Computed values

AlN, substitutional Hf impurity at the Al site adjacent to a substitutional Hf impurity at the Al site, charge -1, spin 1/2, about Cs symmetry, nucleus: Al with 4 N at 1.83 to 1.91 Å, 3.01 Å from the atom with the most spin by r2SCAN on HSE06 geometries → quadrupole coupling constant C_Q(²⁷Al) -2.65 MHz, Voronoi spin population of the atom 0.047 electrons